Calculated properties

Task: estimate the r2SCAN-D4//ωB97X-D3(BJ) result for the gas-phase dissociative ionization e⁻ + Mo(tBu)F5 → MoF5⁺ + tBu + 2 e⁻ (remark: not checked against measurements).
Answer: 0 K thermochemical threshold energy 10.77 eV

Task: estimate the ωB97M-V//ωB97X-D3(BJ) result for the gas-phase EI fragmentation pathway FeF(CO)$_{3}$ + e⁻ → [FeF(CO)$_{2}$]⁺ + CO + 2e⁻ (remark: not checked against measurements; a ground state's spin is unsure).
Answer: 0 K thermochemical threshold energy 8.18 eV

Q: What does B2GP-PLYP-D3(BJ)//ωB97X-D3(BJ) give for electron-attachment-induced NH$_{2}$ loss from gas-phase MgF(NH$_{2}$) giving MgF⁻ (remark: not checked against measurements)?
A: The 0 K thermochemical threshold energy is 2.21 eV.

Task: estimate the PBE0-D3(BJ)//ωB97X-D3(BJ) result for the dissociative attachment of a free electron to AlH(PH$_{3}$) (gas phase, products Al(PH$_{3}$)⁻ and H) (remark: not checked against measurements).
Answer: 0 K thermochemical threshold energy 2.24 eV

Q: What does CCSD(T)//ωB97X-D3(BJ) give for the ionizing electron–WO(NH$_{2}$)$_{2}$ collision producing WO(NH$_{2}$) + NH$_{2}$⁺ + 2e in the gas phase (remark: not checked against measurements; some of this molecule's thresholds have a large triples correction)?
A: The 0 K thermochemical threshold energy is 15.75 eV.

Task: estimate the PBE0-D3(BJ)//ωB97X-D3(BJ) result for the gas-phase dissociative electron attachment e⁻ + Rh(acac)(C2H4)2 → Rh(acac)(C2H4)⁻ + C2H4 (acac: acetylacetonato) (remark: not checked against measurements).
Answer: 0 K thermochemical threshold energy 0.75 eV

Q: What does B2GP-PLYP-D3(BJ)//ωB97X-D3(BJ) give for the gas-phase dissociative electron attachment e⁻ + TiCl(OH)2 → TiCl(OH) + OH⁻ (remark: not checked against measurements)?
A: The 0 K thermochemical threshold energy is 3.29 eV.

Task: estimate the CCSD(T)//ωB97X-D3(BJ) result for the gas-phase ion-pair formation e⁻ + 1-C6H12 → CH3CH2CHCH2CHCH2⁺ + H⁻ + e⁻ (parent molecule: 1-hexene) (remark: not checked against measurements).
Answer: 0 K thermochemical threshold energy 10.23 eV

Q: What does CCSD(T)//ωB97X-D3(BJ) give for the gas-phase dissociative ionization e⁻ + GaH2(NMe3) → GaH2⁺ + NMe3 + 2 e⁻ (remark: not checked against measurements)?
A: The 0 K thermochemical threshold energy is 8.01 eV.

Task: estimate the PBE0-D3(BJ)//ωB97X-D3(BJ) result for electron-impact ion-pair formation from gas-phase CCl$_{2}$I giving CClI⁺ and Cl⁻ (remark: not checked against measurements).
Answer: 0 K thermochemical threshold energy 8.12 eV

Task: estimate the r2SCAN-D4//ωB97X-D3(BJ) result for electron-impact cracking of WH$_{2}$Cl$_{4}$ gas to WHCl$_{4}$⁺ + H + 2e⁻ (remark: not checked against measurements).
Answer: 0 K thermochemical threshold energy 9.99 eV

Task: estimate the ωB97M-V//ωB97X-D3(BJ) result for dissociative electron attachment to gas-phase MoF$_{5}$(OH) yielding F⁻ and MoF$_{4}$(OH) (remark: not checked against measurements).
Answer: 0 K thermochemical threshold energy -0.01 eV